| compound | symmetry | case | method | remark | result |
|---|---|---|---|---|---|
| HfSiO4 | I41/amd | Mn on Hf's site, net spin 4 μB at charge +1 and 3 μB at charge 0 | DFT-HSE06 | the spin is unsure | generalized coordinate change ΔQ, charge states +1/0 2.45 amu^½ Å; largest atomic displacement between the +1 and 0 charge states 0.13 Å |
| α-quartz SiO2 | P3221 | S on O's site next to interstitial Li, net spin 0 μB at charge +1 and 1 μB at charge 0 | DD-r2SCAN | one charge is never the lowest (negative U); the pair isn't bound at some charges | generalized coordinate change ΔQ, charge states +1/0 7.64 amu^½ Å; largest atomic displacement between the +1 and 0 charge states 1.01 Å |
| alpha-Al2O3 | R-3c | interstitial Mo, net spin 3 μB at charge +3 and 2 μB at charge +2 | DFT-HSE06 | the same atoms are lower as another defect | generalized coordinate change ΔQ, charge states +3/+2 1.53 amu^½ Å; largest atomic displacement between the +3 and +2 charge states 0.12 Å |
| cubic Y2O3 | Ia-3, no. 206 | F_O defect, spin magnetic moments of 0 and 1 μB in charge states +1 and 0, respectively | DFT-HSE06 | - | generalized coordinate change ΔQ, charge states +1/0 2.93 amu^½ Å; largest atomic displacement between the +1 and 0 charge states 0.18 Å |
| 4H-SiC | - | C_i–P_C, at a hexagonal (h) C lattice site, total spin moment 1 μB in the 0 charge state and 0 μB in the -1 charge state | DFT-HSE06 | - | generalized coordinate change ΔQ, charge states 0/-1 0.95 amu^½ Å; largest atomic displacement between the 0 and -1 charge states 0.10 Å |
| m-HfO2 | - | W_i defect, spin magnetic moments of 0 and 1 μB in charge states +6 and +5, respectively | DFT-r2SCAN | an unsure charge correction | generalized coordinate change ΔQ, charge states +6/+5 2.14 amu^½ Å; largest atomic displacement between the +6 and +5 charge states 0.11 Å |